4H-SiC (space group P6₃mc, no. 186), pair made of P replacing Si and a C interstitial (P_Si–Cᵢ), 4H polytype, charge -1, on the Si site with 4 C at 1.89 to 1.90 Å, atom: P with 4 C at 1.62 to 1.83 Å, part of the defect | HSE06 ΔSCF on r2SCAN geometries (remark: such values missed their lab check, which had only other elements) | P 2p binding energy minus that of phosphorus substituting for silicon in charge state +1 -2.07 eV